Calculated properties

## N dopant at the O site of amorphous In-Ga-O with cation ratio In:Ga = 1:2, mean across sites, EF at CBM, reservoirs ½N2 and ½O2
r²SCAN results
remark: a learned potential made the glass; not checked against measurements, and a related check on crystals missed
formation energy (charge +1): 5.53 eV
formation energy (charge -1): 3.81 eV

## Ti(CH3CH(CH3)O)3(NH2) adsorbed on N/Ti-terminated TiN(100)
r2SCAN+rVV10//rev-vdW-DF2 results
remark: the same calculation in rev-vdW-DF2 missed its lab check
formation energy (against Ti(s), CH4(g), H2O(g), NH3(g) and H2(g)): -1.19 eV

## single-atom H adsorbate on the Rh(211) facet
rev-vdW-DF2 results
remark: this method missed its lab check
formation energy (against H2(g)): -0.56 eV

## one added water molecule (whole or as two hydroxyls) in amorphous Ga-Zn oxide (Ga:Zn = 1:2), at a site beside a void where it rests at charge 0 as two hydroxyls, with O bonded to Ga at 1.92 Å, Zn at 2.13 Å, Zn at 2.16 Å, and O bonded to Ga at 1.86 Å, Zn at 2.16 Å, Fermi level at the conduction band minimum, against water vapour
HSE06 results
remark: a learned potential made the glass; not checked against measurements, and a related check on crystals missed; without dispersion; one site in one model
formation energy (charge 0): -0.80 eV

## MoO(NH)Cl3 adsorbed on the Mo/N-terminated (001) surface of β-Mo2N
optB88-vdW//rev-vdW-DF2 results
remark: the same calculation in rev-vdW-DF2 missed its lab check
formation energy (against Mo(s), HCl(g), NH3(g), H2O(g) and H2(g)): -6.60 eV

## F_i in a-In-Ga-Zn-O (In:Ga:Zn = 10:1:1), fluoride when the charge is -1, F bridging Zn, In and In at 2.10, 2.17 and 2.35 Å respectively, Fermi level at the CB minimum, chemical potential set by ½F2
DD-PBE0 results
remark: a learned potential made the glass; not checked against measurements; one site in one model
formation energy (charge -1): -3.10 eV

## N dopant at the O site of amorphous In-Zn-O with cation ratio In:Zn = 5:1, O site, d(O–Zn) = 1.86, 1.98 Å and d(O–In) = 2.04 Å in the pristine structure, EF = E_CBM, chemical potentials from ½N2 and ½O2
r²SCAN results
remark: a learned potential made the glass; not checked against measurements, and a related check on crystals missed; one site in one model
formation energy (charge +1): 4.67 eV

## OH adsorbed on the MeCp-precovered Ir(111) surface (1.9 MeCp/nm²), slab area 1.61 × 10⁻¹⁴ cm² per cell
r2SCAN+rVV10//rev-vdW-DF2 results
remark: the same calculation in rev-vdW-DF2 missed its lab check on clean surfaces
formation energy (against H2O(g) and H2(g)): 0.03 eV